With DFT (r2SCAN), we obtain for the Σ61 (650)[001] symmetric tilt grain boundary in diamond-cubic Si (remark: not checked against measurements; may depend on the cell's size) a work of separation of 2.86 J m-2. Calculations on Al on Re's site paired with one Re vacancy in Al6Re (space group Cmcm) with DFT (r2SCAN) (remark: not checked against measurements) yield a pairing energy (Re vacancy and Al on Re's site, positive if bound) of 0.07 eV.